Calculated properties

Crystal	Case	Theory	Remark	E$_{CBM}$ - E(0/2−) [eV]	E(0/2−) - E$_{VBM}$ [eV]
interstitial O in amorphous In-Ga-Zn-O with an In:Ga:Zn atomic ratio of 2:3:1	at a site where it rests at charge 0 as a peroxide ion, with O bonded to Ga at 2.11 Å, In at 2.20 Å, In at 2.54 Å, and O bonded to Ga at 2.16 Å, In at 2.17 Å, In at 2.48 Å	DD-PBE0	a learned potential made the glass; not checked against measurements, and a related check on crystals missed; one site in one model; includes a lasting rearrangement of the glass	1.69	2.15